Q: What does DFT (LDA) give for MnSe (manganese selenide) in P6_3/mmc (remark: not the ground state)?
A: The total magnetic moment per atom is 1.75 μ_B/atom.

Task: estimate the vdW-DF-cx result for the (110) surface plane of Ni2P2O7 (nickel pyrophosphate) in C2/m (9.9 Å thin film) (remark: not the ground state).
Answer: total magnetic moment per atom 0.36 μ_B/atom

Q: What does HISS give for the (010) surface of BaCuCrTe3 in P21/m (8.4 Å film)?
A: The total magnetic moment per atom is 0.50 μ_B/atom.

Q: What does hybrid DFT (HSE06) give for the (001) surface plane of NiCo2 in I4_1/amd (5.2 Å thin film) (remark: doubtful)?
A: The total magnetic moment per atom is 1.54 μ_B/atom.

Q: What does DFT-PBEsol give for Pt3Ni5 in P4/mmm?
A: The total magnetic moment per atom is 0.52 μ_B/atom.

Task: estimate the DFT-PBEsol result for the (10-11) surface of CoPt4 in R-3m (9.4 Å film).
Answer: total magnetic moment per atom 0.56 μ_B/atom

Q: What does DFT-PBEsol give for the (001) surface plane of Ir2V in I4_1/amd (11.5 Å thin film)?
A: The total magnetic moment per atom is 0.00 μ_B/atom.

Task: estimate the hybrid DFT (HSE06) result for DyRbO2 in R-3m.
Answer: total magnetic moment per atom 1.25 μ_B/atom

Q: What does hybrid DFT (HSE06) give for MoBaF6 in R-3?
A: The total magnetic moment per atom is 0.25 μ_B/atom.

Q: What does hybrid DFT (HSE06) give for a (110) film of YSc2Cu (about 8 Å thick (on the ordered crystal's own axes), with Hf for the outermost Sc)?
A: The total magnetic moment per atom is 0.25 μ_B/atom.

Task: estimate the r2SCAN+rVV10 result for the (100) surface of K2CuVSe4 in Fddd (6.9 Å film) (remark: doubtful: the run may have ended in a false, metastable or unconverged electronic or spin state).
Answer: total magnetic moment per atom 0.18 μ_B/atom

Task: estimate the DFT (r2SCAN) result for the (100) surface of Sr2NiO3Cl in P4/nmm (5.7 Å film).
Answer: total magnetic moment per atom 0.19 μ_B/atom

Task: estimate the SOGGA result for HoKS2 in R-3m (remark: not the ground state).
Answer: total magnetic moment per atom 1.00 μ_B/atom

Q: What does DFT (r2SCAN) give for K2MnI3Cl3 in Fmm2?
A: The total magnetic moment per atom is 0.34 μ_B/atom.

Q: What does DFT (r2SCAN) give for the (100) surface plane of Ru2NpSi2 in I4/mmm (4.1 Å thin film)?
A: The total magnetic moment per atom is 0.72 μ_B/atom.

Task: estimate the DFT (r2SCAN) result for Ni3Fe5 in Cmmm (remark: doubtful: it relaxed to a cell whose proportions differ from the given one's by over 8%).
Answer: total magnetic moment per atom 2.02 μ_B/atom
When Fe0.625Ni0.375 (alloy) is measured, the saturation moment per atom is 1.914 μB (2 K, mean moment, mainly fcc).

Q: What does HSEsol give for Zn6NbTi5 in Immm (remark: doubtful)?
A: The total magnetic moment per atom is 0.33 μ_B/atom.

Task: estimate the DFT-PBEsol result for the (001) surface of MgV4S8 in F-43m (14.6 Å film).
Answer: total magnetic moment per atom 0.45 μ_B/atom

Q: What does PBEsol+SOC give for a (101)-cut slab of Ru2EuAs2 (thickness ≈ 8 Å, Sb substituted for the outermost As)?
A: The total magnetic moment per atom is 1.36 μ_B/atom.

Q: What does DFT (r2SCAN) give for the (11-20) surface plane of NiPd3Co2 in P3m1 (5.3 Å thin film)?
A: The total magnetic moment per atom is 0.94 μ_B/atom.

Q: What does HISS give for the (100) surface of Ru3Co3Ni2Al4 in P2/m (6.1 Å film)?
A: The total magnetic moment per atom is 0.69 μ_B/atom.

Q: What does rMS-RPBEl give for PuOF (plutonium oxyfluoride) in P4/nmm?
A: The total magnetic moment per atom is 1.67 μ_B/atom.

Q: What does DFT (r2SCAN) give for the (100) surface of NbFe4B2 in Cmmm (8.4 Å film)?
A: The total magnetic moment per atom is 1.27 μ_B/atom.

Q: What does DFT (r2SCAN) give for the (110) surface of TiFe2Ga in Fm-3m (6.1 Å film)?
A: The total magnetic moment per atom is 0.86 μ_B/atom.

Q: What does hybrid DFT (HSE06) give for the (001) surface plane of VHfO4 in P2_1/c (4.9 Å thin film)?
A: The total magnetic moment per atom is 0.17 μ_B/atom.

Q: What does hybrid DFT (HSE06) give for the (100) surface plane of RhCs2F4Cl2 in I4/mmm (10.4 Å thin film)?
A: The total magnetic moment per atom is 0.11 μ_B/atom.

Task: estimate the DFT (LDA) result for MoVSe2Te2 in Pm.
Answer: total magnetic moment per atom 0.00 μ_B/atom

Q: What does TASK give for the (100) surface plane of CuPtFe in Imm2 (6.7 Å thin film)?
A: The total magnetic moment per atom is 1.17 μ_B/atom.

Task: estimate the DFT-PBEsol result for a (110)-cut slab of GaCuNiRh (thickness ≈ 8 Å, Mn substituted for the outermost Cu).
Answer: total magnetic moment per atom 0.54 μ_B/atom

Task: estimate the HSE03 result for the (100) surface of Rb2VF2Br4 in I4/mmm (11.2 Å film).
Answer: total magnetic moment per atom 0.11 μ_B/atom

Q: What does DFT-PBEsol give for a (111) film of Mn8N (about 8 Å thick, with Fe for the outermost Mn) (remark: doubtful)?
A: The total magnetic moment per atom is 0.90 μ_B/atom.

Q: What does DFT (r2SCAN) give for VGeO4 in I4_1md?
A: The total magnetic moment per atom is 0.17 μ_B/atom.